Simulation summary

- Ti8C5 [R-3m]: r2SCAN meta-GGA bulk modulus B 180 GPa
- Fe2ErGe2 [I4/mmm]: r2SCAN meta-GGA bulk modulus B 117 GPa